Calculated properties

r²SCAN-D4//ωB97X-D3(BJ) predicts that the BBr2⁻ + I dissociation channel of electron attachment to an isolated BBr2I molecule (remark: not checked against measurements) has a thermodynamic threshold energy at 0 K of 1.87 eV.

transition-state theory on ωB97M-V//r²SCAN+rVV10 with a CCSD(T) cluster correction gives the reaction Cl* + H* → HCl(g) (recombinative desorption) at the two atoms of one dimer (Si-Cl and Ge-H) on otherwise chlorine-covered silicon (001)-(2×1) surface (surface cell area 2.36 nm²) (remark: r2SCAN+rVV10 missed its lab check on barriers; the products lie above the transition state) a log10 of k in 1/s for the activated step at a temperature of 400 °C of -3.4, a log10 of k in 1/s for the activated step at a temperature of 600 °C of 0.5, a log10 of k in 1/s for the activated step at a temperature of 800 °C of 2.9 and a log10 of k in 1/s for the activated step at a temperature of 1000 °C of 4.5.

rev-vdW-DF2//r²SCAN+rVV10 predicts that the reaction O-H* + RuO4 → O-RuO3(OH)* on amorphous TiO2 with 4.1 OH per nm² (1.46 nm² cell) (remark: r2SCAN+rVV10 missed its lab check on barriers; one patch of a glass that a learned potential made) has an activation barrier from the adsorbed state of 1.18 eV and an apparent activation energy relative to the separated reactants of 0.72 eV.

DFT-PBEsol gives polar Pca2₁ orthorhombic HfO2 ((011) film, -3% biaxial strain, single domain, axis 1 = long axis, axis 3 ∥ P (fluorite reference)) (remark: not checked against measurements) an elastic constant C11 of 469 GPa, an elastic constant C22 of 446 GPa, an elastic constant C33 of 410 GPa, an elastic constant C23 of 155 GPa, an elastic constant C13 of 155 GPa and an elastic constant C12 of 199 GPa.